Simulation summary

- gaseous Al(allyl)Me2⁺, doublet, cation of: (allyl)dimethylaluminium: ωB97X-D3(BJ) zero-point vibrational energy 3.832 eV
- gaseous HfCl(OMe)⁻, doublet, anion of: chloro(methoxo)hafnium: ωB97X-D3(BJ) zero-point vibrational energy 1.133 eV, lowest harmonic vibrational frequency 34 cm^-1, highest harmonic frequency 3025 cm^-1
- gaseous TaCl5(NCMe)⁺, doublet, cation of: (acetonitrile)pentachlorotantalum: ωB97X-D3(BJ) zero-point vibrational energy 1.480 eV
- gaseous SiF4(thf), name: tetrafluoro(tetrahydrofuran)silicon: ωB97X-D3(BJ) zero-point vibrational energy 3.615 eV
- gaseous Sb(NMe2)3⁻, doublet, anion of: tris(dimethylamido)antimony: ωB97X-D3(BJ) (remark: the ion is at best metastable) zero-point vibrational energy 6.616 eV
- gaseous CdS⁻, doublet, anion of: cadmium monosulfide: ωB97X-D3(BJ) zero-point vibrational energy 0.020 eV, vibrational constant ω<sub>e</sub> 329 cm^-1
- gaseous CoMe(CO)2⁻, doublet, anion of: dicarbonyl(methyl)cobalt: ωB97X-D3(BJ) zero-point vibrational energy 1.316 eV
- gaseous Bi(NMe2), name: (dimethylamido)bismuth: ωB97X-D3(BJ) (remark: a ground state's spin is unsure) zero-point vibrational energy 2.212 eV
- gaseous AlMe(iPr)⁺, singlet, cation of: isopropyl(methyl)aluminium: ωB97X-D3(BJ) zero-point vibrational energy 3.523 eV
- gaseous ZrF2(OH)2⁻, doublet, anion of: difluorodihydroxozirconium: ωB97X-D3(BJ) (remark: the ion is at best metastable) zero-point vibrational energy 0.755 eV, lowest harmonic vibrational frequency 81 cm^-1, highest harmonic frequency 4007 cm^-1
- gaseous HfBr2, name: hafnium dibromide: ωB97X-D3(BJ) zero-point vibrational energy 0.034 eV
- gaseous SiFClBr2⁺, doublet, cation of: dibromochlorofluorosilane: ωB97X-D3(BJ) zero-point vibrational energy 0.206 eV, lowest harmonic vibrational frequency 109 cm^-1, highest harmonic frequency 1018 cm^-1